Calculated properties

shorted metal-ferroelectric-metal structure of Pca2_1 ZrO2(001) with Mo(110) as top and bottom electrodes, 8 cation planes thick, bcc Mo strained to fit the film, abrupt single-domain model, polarization counted from cubic fluorite, with 1 O added for each outermost cation at its top interface, polarized away from the top interface, at the interface that the polarization points toward by r²SCAN+rVV10 (remark: not checked against measurements; the film reconstructed here) → areal density of contacts from the film's O to the electrode's Mo 12.5 per nm², shortest length of contacts from the film's O to the electrode's Mo 2.09 Å, mean length of contacts from the film's O to the electrode's Mo 2.18 Å, areal density of contacts from the film's Zr to the electrode's Mo 27.5 per nm², shortest length of contacts from the film's Zr to the electrode's Mo 2.80 Å, mean length of contacts from the film's Zr to the electrode's Mo 3.22 Å
a shorted capacitor of polar (Pca21) Hf0.5Zr0.5O2 (001) between Mo(110) electrodes, 8 cation planes thick, ordered alloy, bcc Mo strained to fit the film, abrupt single-domain model, polarization counted from cubic fluorite, with Sc in place of all the outermost cations and 1/2 O removed for each outermost cation at its top interface, polarized toward the top interface, at the interface that the polarization points away from by r²SCAN+rVV10 (remark: not checked against measurements; the film became distorted at an interface) → areal density of contacts from the film's O to the electrode's Mo 18.9 per nm², shortest length of contacts from the film's O to the electrode's Mo 2.07 Å, mean length of contacts from the film's O to the electrode's Mo 2.19 Å, areal density of contacts from the film's Hf to the electrode's Mo 12.6 per nm², shortest length of contacts from the film's Hf to the electrode's Mo 2.93 Å, mean length of contacts from the film's Hf to the electrode's Mo 3.39 Å